At the DFT-PBEsol level, ZnGa2Se2Te2 (C2) shows a mean distance d_avg of the 4 nearest atoms from the Ga site of 2.530 Å. According to MACE-MPA-0 (machine-learned potential), PrSbTe (P4/nmm) has a cell volume per atom of 30.7 Å^3/atom. At the DFT (LDA) level, Ga2PAs (Pm) shows a shortest center-to-vertex distance in the P coordination polyhedron of 2.337 Å and a d_max from P to its first coordination shell of 2.371 Å. According to WC, Cu3Au-type Cu3Pd has a density of states N(E) averaged over approximately EF ± 0.2 eV of 0.377 states/eV per atom and a mean carrier speed at the Fermi energy of 6.248 10⁵ m/s. According to PET-OMat-S (machine-learned potential), ZnZr3N (Cmcm) has a formation energy per atom of -0.94 eV/atom. According to LAK, a sheet of GaP has a calculated band-gap energy of 2.01 eV. At the DFT-PBEsol level, HfZrO4 (Pmmn) (-1% biaxial strain in the (001) plane) shows a cell volume per atom of 10.8 Å^3/atom. At the DFT-PBEsol level, NbVO4 (Cmmm) shows a d_max from V to its first coordination shell of 1.973 Å. Experiment gives CdTe (F-43m) a band gap of 1.45 eV (298 K). According to mBJ, zinc-blende CdTe (F-43m) has a calculated smallest direct gap of 1.644 eV. According to PBE+U, CoIn3Li4O8 (C2/m) has a maximum local spin moment of 0.000 μB. According to DFT-PBEsol, K4Ag2AsBi (Amm2) has a formation energy per atom of -0.33 eV/atom. At the DFT-PBEsol level, a two-dimensional structure of ScBi2SbSe2Te4 shows a calculated smallest direct gap of 1.128 eV. According to DFT-PBE, TiSiC2 (P6_3mc) (+2.25% shear strain between [1-100] and [0001]) has an effective mass of electrons of 0.38 mₑ. According to DFT-PBEsol, Cr2ThSi2 (I4/mmm) has a cell volume per atom of 16.8 Å^3/atom. According to DFT-PBE, AsNbO4 (Pnna) (remark: doubtful: it includes the strain energy of another functional's geometry) has a formation energy per atom of -1.94 eV/atom. At the DFT (LDA) level, Sn2CdMgO6 (R3) (+2% biaxial strain in the (0001) plane) (remark: doubtful) shows a directionally averaged hole effective mass (harmonic mean) of 2.224 mₑ. According to EAM (force field), CuCo (P-6m2) has an elastic constant C44 of 49.46 GPa, a VRH Poisson's ratio of 0.311, a longitudinal wave speed cL in a polycrystal of 5.010 km/s, a transverse sound velocity vt of the polycrystalline aggregate of 2.624 km/s and a θD^el of 387.3 K. At the SevenNet-l3i5 (machine-learned potential) level, SnNbBa2O6 (P4/mmm) shows a lowest zone-centre optic mode frequency (negative when imaginary) of 76.66 cm-1. At the DFT-PBE level, YScLa2O6 (P-3m1) shows a formation energy per atom of -3.13 eV/atom. At the DFT (LDA) level, WVN2 (Pmm2) shows a density of states N(E) averaged over approximately EF ± 0.2 eV of 0.444 states/eV per atom and a mean carrier speed at the Fermi energy of 4.074 10⁵ m/s. According to DFT-PBE, Al3Zr3C5 (P6_3/mmc) (remark: doubtful: it includes the strain energy of another functional's geometry) has a formation energy per atom of -0.62 eV/atom. At the MACE-MPA-0 (machine-learned potential) level, Hg3CdSeTe3 (Pmm2) shows a lowest zone-centre optic mode frequency (negative when imaginary) of 22.91 cm-1. At the HSE06@PBE level, SnMgO2 (Imma) (+0.5% uniaxial strain along [010]) shows a calculated band-gap energy of 2.37 eV. According to DFT-PBE, a sheet of VTeSe (remark: doubtful) has an E_vac − E_CBM of 4.76 eV.